| compound | case | theory | remark | thermodynamic threshold energy at 0 K [eV] |
|---|---|---|---|---|
| gas-phase ion-pair formation e⁻ + AsMe2(SMe) → AsMe(SMe)⁺ + CH3⁻ + e⁻ | - | B2GP-PLYP-D3(BJ)//ωB97X-D3(BJ) | not checked against measurements | 9.63 |
| Mo(OH)⁻ formation by electron attachment to gas-phase MoO(OH) with loss of a neutral oxygen atom | - | r2SCAN-D4//ωB97X-D3(BJ) | not checked against measurements | 6.19 |
| formation of the CF3CF⁺/H⁻ ion pair in electron collisions with free CF3CHF molecules | parent molecule: 1,2,2,2-tetrafluoroethyl radical | B2GP-PLYP-D3(BJ)//ωB97X-D3(BJ) | not checked against measurements | 13.98 |
| the gas-phase dissociative ionization e⁻ + SiEt(OMe)2 → Si(OMe)2 + C2H5⁺ + 2 e⁻ | - | r2SCAN-D4//ωB97X-D3(BJ) | not checked against measurements | 9.87 |
| gas-phase ion-pair formation e⁻ + SnCl3(OPh) → SnCl3⁻ + OPh⁺ + e⁻ | - | B2GP-PLYP-D3(BJ)//ωB97X-D3(BJ) | not checked against measurements | 6.82 |
| the gas-phase dissociative electron attachment e⁻ + InH3(OH2) → InH2(OH2)⁻ (as loosely held pieces) + H | - | r2SCAN-D4//ωB97X-D3(BJ) | not checked against measurements | 1.54 |
| formation of the SiH3⁺/F⁻ ion pair in electron collisions with free SiH3F molecules | - | ωB97M-V//ωB97X-D3(BJ) | not checked against measurements | 11.08 |
| ionizing collision of an electron with a free TiF2Cl2 molecule producing TiFCl2 + F⁺ + 2e | - | CCSD(T)//ωB97X-D3(BJ) | not checked against measurements; some of this molecule's thresholds have a large triples correction | 22.93 |
| ionizing collision of an electron with a free OsF3 molecule producing OsF2 + F⁺ + 2e | - | ωB97M-V//ωB97X-D3(BJ) | not checked against measurements | 21.23 |
| gas-phase electron-impact dissociative ionization e + CoOBr → CoBr⁺ + O + 2e | - | r2SCAN-D4//ωB97X-D3(BJ) | not checked against measurements; an electronic state is unsure | 13.21 |
| gas-phase dissociative electron attachment e⁻ + InCl2(NEt2) → InCl(NEt2) + Cl⁻ | - | ωB97M-V//ωB97X-D3(BJ) | not checked against measurements | 0.13 |
| gas-phase dissociative ionization e⁻ + MoCl3(NCMe) → MoCl3⁺ + MeCN + 2 e⁻ | NCMe: acetonitrile | r2SCAN-D4//ωB97X-D3(BJ) | not checked against measurements | 9.63 |